Computed values

Crystal; Symmetry; System; Functional; Remark; Result
Ba4SnF10; I4/m; -; hybrid DFT (HSE06); -; computed band gap 6.02 eV
Ti2MoSb; P4/mmm; (110) surface, 7.2 Å film; DFT (PBEsol); -; work function 4.40 eV
rhombohedral TiCo₂Al₂ intermetallic; R3m, #160; (112̄0) face, 6.9 Å thick; DFT (r2SCAN); doubtful: the cells may differ in a second way, such as a distortion that only some of them made, so their differences needn't come from the stated change; net moment 0.33 μB per atom
CoPSe; P21/c; (100) surface, 11.1 Å film; DFT (r2SCAN); -; surface energy 0.62 J/m²
orthorhombic iron silicide (FeSi₂); Cmce, #64; point defect Cd_Si (site 2 of 2), 3.12% Cd substitution; DFT (PBEsol); doubtful: the moment doesn't fit the electron count, so bands are partly filled on this k-mesh; "net spin moment of the cell 1.015 μB; largest spin moment on one atom 0.290 μB"
monoclinic ZnCd₃STe₂Se; Pm, #6; -; DFT (PBEsol); -; "mean distance from Te to its 4 nearest neighbours 2.745 Å; mean distance from Se to its 4 nearest neighbours 2.622 Å"
VNi; P4/mmm; -; DFT (LDA); -; "density of states within about 0.2 eV of the Fermi level 0.915 states/eV per atom; mean Fermi velocity 3.673 10⁵ m/s"
Sr2PtNSb; P4/mmm; neutral N vacancy, 30-atom cell; BEEF-vdW; -; density of states within about 0.4 eV of the Fermi level 0.402 states/eV per atom